Simulation summary

dehydroxylated pyrophyllite (Al2Si4O11) [P-1] was studied in r²SCAN+rVV10 and r²SCAN, where its Frohlich constant for electrons equals 1.99, its polaron binding energy for electrons equals 181 meV, its electron-polaron mass m_pol equals 0.75 m0, its valence-band Fröhlich constant equals 7.50 and its averaged LO-phonon energy E_LO equals 88 meV.
B1 potassium bromide was studied in r²SCAN+rVV10 and r²SCAN, where its Frohlich constant for electrons equals 2.88, its polaron binding energy for electrons equals 63 meV, its electron-polaron mass m_pol equals 0.68 m0, its valence-band Fröhlich constant equals 6.77 and its averaged LO-phonon energy E_LO equals 21 meV.